Calculated properties

With r²SCAN+rVV10, we obtain for a free-standing (110) film of 6 cation layers cut from tetragonal (P42/nmc) ZrO2 (indexed on a 3.6 × 3.6 × 5.2 Å cell, with 1 HCl taken up on each face per 26 Å² cell) (remark: not checked against measurements; it may have no barrier to the lower form; sensitive to the arrangement of H; only metastable) a mean cation Bader charge in cation layer 1 (counted from the face with the higher vacuum level) of 2.62 e, a mean cation Bader charge in cation layer 2 (counted from the face with the higher vacuum level) of 2.68 e, a mean cation Bader charge in cation layer 3 (counted from the face with the higher vacuum level) of 2.68 e, a mean cation Bader charge in cation layer 4 (counted from the face with the higher vacuum level) of 2.69 e, a mean cation Bader charge in cation layer 5 (counted from the face with the higher vacuum level) of 2.67 e and a mean cation Bader charge in cation layer 6 (counted from the face with the higher vacuum level) of 2.62 e.